DFT results

Pt6SiGe (I-42m) by MS-B86bl (remark: doubtful: it includes the strain energy of another functional's geometry) -> formation energy referenced to the I4/mcm phases of Pt3Ge and Pt3Si 3.368 meV atom⁻¹